Nb2Ga in I4/mmm (with the lattice vectors of Nb2Sn) was studied in LDA, where its calculated E_gap equals 0.00 eV.
AuCu I (+1.6% axial strain along [110] at fixed cross-section) was studied in HSE, where its calculated E_gap equals 0.00 eV.
Fe2CdSi in P4/mmm was studied in r²SCAN (remark: doubtful: it relaxed to a cell whose proportions differ from the given one's by over 8%), where its mean density of states in a window of roughly ±0.2 eV centred on EF equals 0.697 states/eV per atom, its ⟨vF⟩ equals 3.379 10⁵ m/s, its spin polarisation in the vicinity of the Fermi level equals -49.37 %, its Voigt–Reuss–Hill shear modulus equals 45.96 GPa, its Young's modulus E in the Hill approximation equals 122.5 GPa and its elastic modulus C11 equals 216.8 GPa.
Within GGA-PBEsol, Ca2HfBiO6 in R3 is found to have a mean density of states in a window of roughly ±0.2 eV centred on EF of 0.376 states/eV per atom.
Within HISS, Nb6W5Ni in Immm is found to have a volume of 16.3 A^3/atom.
Within LDA, Mn2Ir5Rh5 in Pmmm is found to have a magnetic moment of 0.29 μB per atom.
C6H22Br4N2Sn in P-1 was studied in PBEsol+D3(BJ), where its calculated E_gap equals 3.97 eV.
Within TASK, AgCd2GaS4 in Pmn21 (-4.5% biaxial strain in the (001) plane) is found to have a harmonic average of the effective mass of holes over crystal directions of 0.656 m0.
BaLaFeRuO6 in P-421m was studied in r²SCAN, where its calculated E_gap equals 0.00 eV.
Within PBEsol+DMFT, Ta5Fe in Cmmm is found to have a maximum long-time d-shell magnetic moment in the paramagnetic phase of 0.376 Bohr magnetons, a largest instantaneous d-shell magnetic moment of 1.825 Bohr magnetons and a quasiparticle mass enhancement of 1.135.
PtCuPTe2 in Cmc21 (-2% biaxial strain parallel to (100)) was studied in GGA-PBEsol, where its mean density of states in a window of roughly ±0.2 eV centred on EF equals 0.197 states/eV per atom, its elastic strain energy equals 8.983 meV per atom and its average in-plane stress (tensile positive) equals -3.385 GPa.
CrMoSi2C4 in P3m1 was studied in PET-OMat-S (machine-learned potential), where its Voigt–Reuss–Hill shear modulus equals 78.41 GPa, its Young's modulus E in the Hill approximation equals 206.3 GPa, its elastic modulus C11 equals 306.1 GPa, its elastic modulus C12 equals 106.5 GPa, its elastic modulus C13 equals 129.0 GPa and its elastic modulus C33 equals 344.1 GPa.
Within GGA-PBEsol, La4BiSbS4 in P4/mmm is found to have a density of 5.705 g cm⁻³, an average nearest-neighbor distance of 2.958 Å, a cell length a of 4.539 Å, a length of lattice vector c of 14.34 Å and a La-site bond length averaged over the 4 nearest neighbours of 2.750 Å.
Within HSE, Sr3MoO6 in P21/c (+2% biaxial strain in the (100) plane, other dimensions held) is found to have a calculated E_gap of 3.62 eV.
Hf3Zr2VN6 in P3m1 (+2% biaxial strain parallel to (0001), zero out-of-plane strain) was studied in r²SCAN, where its mean density of states in a window of roughly ±0.4 eV centred on EF equals 0.434 states/eV per atom, its elastic strain energy equals 18.11 meV per atom and its average in-plane stress (tensile positive) equals 12.11 GPa.
Within MACE-MPA-0 (machine-learned potential), Ag5Al7 in Amm2 (remark: without LO-TO splitting) is found to have a highest Γ-point phonon frequency of 270 cm-1.